Calculated properties

MgTe₂O₅ (Pbcn) was studied in HSE06, where its calculated E_gap equals 3.37 eV.
the zirconium silicide ZrSi (Cmmm) was studied in r2SCAN, where its mass density equals 5.20 g/cm³, its energy above the convex hull of competing phases equals 317 meV/atom, its cohesive energy equals 5.84 eV per atom and its DOS at the Fermi level equals 0.43 per eV per atom. Measurements on ZrSi (phase not stated) find a density of 5.654 g/cm³ (X-ray).
intermetallic Ir₂Pt₃ (R3̄m) was studied in r2SCAN, where its mass density equals 21.67 g/cm³, its energy above the convex hull of competing phases equals 15 meV/atom, its cohesive energy equals 6.24 eV per atom and its DOS at the Fermi level equals 1.23 per eV per atom.
An interstitial helium atom in calcium tantalum carbide Ca₂Ta₃C₅ (P2/m) was studied in r2SCAN, where its binding energy (BE) of one additional He atom equals -0.72 eV, its effective volume of one added helium atom equals 3.2 Å3 and its M_tot(host cell + one He atom) − M_tot(host cell) equals 0.00 μ_B.
the cerium hafnium oxide CeHf₃O₈ (P1) was studied in the study of doping limits (r2SCAN, against HSE06's band edges), where its p-type doping limit relative to the valence band maximum equals 1.48 eV.
Ac3V2N6 (I4/mmm) was studied in r2SCAN, where its volume per atom equals 15.0 Å³ per atom.
Within r2SCAN, Co₃GeSi₅ (P3m1) is found to have a ΔH_f of -0.32 eV per atom.
the scandium zirconium nitride Sc₂Zr₇N₁₀ (P6₃/mmc) was studied in r2SCAN, where its ΔH_f equals -1.89 eV per atom.
intermetallic Nb₁₀ZnAl₄ (P4₂/mnm) (compare: mixture) was studied in RPBE against the same mixture relaxed again, where its energy above the competing-phase mixture (RPBE) equals -17 meV/atom.
ScInO2 (R-3m) was studied in HSE06, where its calculated E_gap equals 0.00 eV.
Within r2SCAN, the gold protactinium oxide AuPaO₄ (I4/mcm) is found to have a volume per atom of 12.8 Å³ per atom.
Within r2SCAN+U+rVV10, a Ga₅Cu₅O₁₀N₂(100) slab (P2/m) is found to have a γ_surf of 0.14 J m⁻².
Hf₄Al₄Mg₃Y₄CaO₂₄ (I4̄) was studied in HSE06, where its calculated lowest direct bandgap equals 6.50 eV.
Within r2SCAN, a neutral C vacancy in Nb4CuC2 (P63/mmc) (C-rich) is found to have an E_form of 2.86 eV.
Within r2SCAN, intermetallic TaIr₂ (Pnma) is found to have a calculated E_gap of 0.00 eV.
The (101) surface of Y8PdIn7O24 (P-1) was studied in r2SCAN, where its γ_surf equals 1.24 J m⁻².